DFT results

clean Cu(111), surface Cu atom (bonded to 9 Cu, and to F of the adsorbate; 0.1 Å above the adsorbate-free surface's top heavy atom; one of 6 alike) beside intact adsorbed IF5, adsorbed at an areal density of 1.14/nm² / r2SCAN+rVV10 (remark: partly dissociated, with a bond stretched by over 18%) / shortest bond length Cu-Cu: 2.48 Å / longest bond length Cu-Cu: 2.60 Å / bond length Cu-F (to the adsorbate): 2.12 Å